formula	symmetry	system	theory	remark	result
GaN	-	Be_Ga-B_Ga pair, total spin moment of 1 μB in the 0 charge state and 0 μB in the -1 charge state	HSE06	the pair isn't bound at some charges; such values missed their lab check	effective vibrational quantum ħΩ at charge 0 along the generalized coordinate Q between charge states 0 and -1 40 meV; relaxation energy in charge state -1, from the equilibrium geometry of charge state 0 1.03 eV; S (q = -1, from the q = 0 geometry) 24; effective vibrational quantum ħΩ at charge -1 along the generalized coordinate Q between charge states 0 and -1 40 meV; photoluminescence linewidth at 0 K for recombination of a conduction-band electron with the defect in charge state 0 0.43 eV
monoclinic GaInO4Zn	#10	F_i-Sn_Ga pair, ordered cation arrangement, net magnetization 1 μB (q = +1), 0 μB (q = 0)	r2SCAN	one charge would lose its carrier to a band; such values missed their lab check	effective vibrational quantum ħΩ at charge +1 along the generalized coordinate Q between charge states +1 and 0 17 meV; relaxation energy in charge state 0, from the equilibrium geometry of charge state +1 1.50 eV; S (q = 0, from the q = +1 geometry) 53; effective vibrational quantum ħΩ at charge 0 along the generalized coordinate Q between charge states +1 and 0 25 meV
ordered Hf0.5Zr0.5O2	#7	N_O, initial O site with Hf×2, Zr×2 at ⟨d⟩ = 2.19 Å, final O site after gaining an electron with Hf×2, Zr×2 at ⟨d⟩ = 2.19 Å, spin moment 0 μB at q = +5, 1 μB at q = +4, metastable configuration for q = +4	r2SCAN	it has rearranged away from the named sites; one charge is never the lowest (negative U); an unsure charge correction; one vibration describes it poorly; a lower structure may be missing; such values missed their lab check	effective vibrational quantum ħΩ at charge +5 along the generalized coordinate Q between charge states +5 and +4 54 meV; effective vibrational quantum ħΩ at charge +4 along the generalized coordinate Q between charge states +5 and +4 37 meV
anatase O2Ti	#141	Zn_Ti, total spin moment of 1 μB in the +1 charge state and 0 μB in the 0 charge state	DD-r2SCAN	the same atoms are lower as another defect; such values missed their lab check	effective vibrational quantum ħΩ at charge +1 along the generalized coordinate Q between charge states +1 and 0 38 meV; relaxation energy in charge state 0, from the equilibrium geometry of charge state +1 1.53 eV; S (q = 0, from the q = +1 geometry) 32; effective vibrational quantum ħΩ at charge 0 along the generalized coordinate Q between charge states +1 and 0 43 meV; photoluminescence linewidth at 0 K for recombination of a conduction-band electron with the defect in charge state +1 0.62 eV
β-N4Si3	-	C_Si-B_Si pair, net magnetization 2 μB (q = +1), 1 μB (q = 0), metastable geometry for q = 0	r2SCAN	such values missed their lab check	effective vibrational quantum ħΩ at charge +1 along the generalized coordinate Q between charge states +1 and 0 54 meV; relaxation energy in charge state 0, from the equilibrium geometry of charge state +1 0.92 eV; S (q = 0, from the q = +1 geometry) 14; effective vibrational quantum ħΩ at charge 0 along the generalized coordinate Q between charge states +1 and 0 59 meV; photoluminescence linewidth at 0 K for recombination of a conduction-band electron with the defect in charge state +1 0.63 eV
rutile GeO2	-	Y_Ge, total spin moment of 1 μB in the 0 charge state and 0 μB in the -1 charge state	HSE06	such values missed their lab check	effective vibrational quantum ħΩ at charge 0 along the generalized coordinate Q between charge states 0 and -1 26 meV; relaxation energy in charge state -1, from the equilibrium geometry of charge state 0 1.34 eV; S (q = -1, from the q = 0 geometry) 36; effective vibrational quantum ħΩ at charge -1 along the generalized coordinate Q between charge states 0 and -1 31 meV; photoluminescence linewidth at 0 K for recombination of a conduction-band electron with the defect in charge state 0 0.58 eV
rutile O2Sn	-	Ga_Sn, total spin moment of 1 μB in the 0 charge state and 0 μB in the -1 charge state	r2SCAN	such values missed their lab check	effective vibrational quantum ħΩ at charge 0 along the generalized coordinate Q between charge states 0 and -1 27 meV; relaxation energy in charge state -1, from the equilibrium geometry of charge state 0 0.33 eV; S (q = -1, from the q = 0 geometry) 4.8; effective vibrational quantum ħΩ at charge -1 along the generalized coordinate Q between charge states 0 and -1 37 meV; photoluminescence linewidth at 0 K for recombination of a conduction-band electron with the defect in charge state 0 0.37 eV
baddeleyite-type HfO2	-	V_Hf-W_Hf pair, total spin moment of 1 μB in the -1 charge state and 0 μB in the -2 charge state	HSE06	one charge is never the lowest (negative U); such values missed their lab check	effective vibrational quantum ħΩ at charge -1 along the generalized coordinate Q between charge states -1 and -2 29 meV; relaxation energy in charge state -2, from the equilibrium geometry of charge state -1 1.59 eV; S (q = -2, from the q = -1 geometry) 42; effective vibrational quantum ħΩ at charge -2 along the generalized coordinate Q between charge states -1 and -2 34 meV; photoluminescence linewidth at 0 K for recombination of a conduction-band electron with the defect in charge state -1 0.58 eV